Simulation summary

With r²SCAN, we obtain for Zn_Cu in hexagonal Ag₃Cu in P6̄m2 (1 of 9 replaced) a substitution energy of -0.45 eV.
Calculations on Bi_Sn in monoclinic Sn₂GeS₂Se₄ in C2/m (1 of 6 replaced) with HSE06+D3(BJ) (remark: doubtful: it includes the strain energy of another functional's geometry) yield a substitution energy of 1.53 eV.
Calculations on Y_Sr in cubic SrCa₃Mg in Pm3̄m (1 of 6 replaced) with GGA-PBEsol yield a substitution energy of 0.35 eV.
With r²SCAN, we obtain for C substituting for Ge (site 2 of 3) in Sn2Ge3Si7 in Pm (1 in 6) a substitution energy of 1.94 eV.
Calculations on Ni substituting for Pd in TiPt9Pd2 in P4/mmm (1 in 4) with r²SCAN yield a substitution energy of -0.02 eV.
With SevenNet-0 (machine-learned potential), we obtain for Au substituting for Pb (next to 5 Se and 1 Te) in Pb5Se2Te3 in Fmmm (1 in 15) a substitution energy of 1.40 eV.
With r²SCAN, we obtain for Mg_In (6-fold site) in tetragonal In₃S₄ in I4₁/amd (1 of 12 replaced) a substitution energy of -2.58 eV.
With MACE-MPA-0 (machine-learned potential), we obtain for Hf_Sc in rhombohedral SrMgSc₂Au₄ in R3̄m (1 of 8 replaced) a substitution energy of 0.76 eV.
Calculations on Bi_Zr in tetragonal HfZr₂NbN₄ in P4/mmm (1 of 8 replaced) with r2SCAN+SOC yield a substitution energy of 8.59 eV.
Calculations on Ca_La in tetragonal MgLa₂Si₂ in P4/mbm (1 of 12 replaced) with r²SCAN (remark: doubtful: it includes the strain energy of another functional's geometry) yield a substitution energy of 0.72 eV.
With GGA-PBEsol, we obtain for Ag_Zn in trigonal CaZnIn in P31m (1 of 9 replaced) a substitution energy of -0.04 eV.
With r²SCAN, we obtain for P_Ge (site 4 of 8) in trigonal Sn₃Ge₈Si in P3m1 (1 of 24 replaced) (remark: doubtful) a substitution energy of 0.05 eV.
With GGA-PBEsol, we obtain for Ga_Hg (next to 4 Te) in triclinic Hg₂Zn₅Se₂Te₅ in P1 (1 of 4 replaced) a substitution energy of 0.32 eV.
Calculations on Sn_Sc in tetragonal Sc₄AlN₅ in I4/m (1 of 12 replaced) with LDA (remark: doubtful: it includes the strain energy of another functional's geometry) yield a substitution energy of 5.26 eV.
Calculations on Sn_Sb (site 2 of 4) in monoclinic CdGa₄Sb₄Se in Cm (1 of 12 replaced) with r²SCAN yield a substitution energy of 0.88 eV.
Calculations on F_O (site 1 of 4) in triclinic K₂PbO₂ in P1̄ (1 of 16 replaced) with GGA-PBEsol yield a substitution energy of -1.04 eV.